Computed values

MoO2Cl2 adsorbed on a full inhibitor layer of butanethiol (bound by BuSH + OH* → C4H9S* + H2O; 5.2 per nm²), less one molecule per cell, on amorphous InGaZnO4 surface with an OH density of 6.9 nm⁻² (surface cell area 1.16 nm²) was studied in r²SCAN+rVV10 (remark: not checked against measurements; one patch of a glass that a learned potential made; the slab has a lower form), where its non-dissociative adsorption energy (negative if bound) equals -0.70 eV.

Within RPBE at r²SCAN's lattice, a defect pair of arsenic on a lattice site and a native carbon interstitial in carbon [Fd-3m, no. 227] (charge 0, Cs symmetry, local vibrational mode: the 2nd highest of 4 found about its light atoms, mostly of atoms other than the defect's C) (remark: the defect's name may not fit its relaxed structure; the defect has a further local mode, which wasn't calculated) is found to have a harmonic vibrational wavenumber of 1619 cm^-1.

Within CCSD(T)//ωB97X-D3(BJ), WO(OH)2 → W(OH)2 + O (gas phase) (remark: not checked against measurements; a ground state's spin is unsure) is found to have a BDE(0 K) of 7.62 eV.

Within r²SCAN+rVV10, MoCl5 adsorbed on a full inhibitor layer of acetylacetone (enol) (bound by Hacac + OH* → C5H7O2* + H2O; 3.3 per nm²), less one molecule per cell, on amorphous HfO2 surface with an OH density of 6.7 nm⁻² (surface cell area 1.19 nm²) (remark: one patch of a glass that a learned potential made) is found to have a shortest adsorbate–surface Cl–H distance (Cl of the adsorbate, H of the surface) of 2.52 angstrom, a height of the precursor Mo atom above the topmost heavy atom of the undisturbed layer of 1.0 angstrom and a Bader charge of the adsorbate of -0.40 e.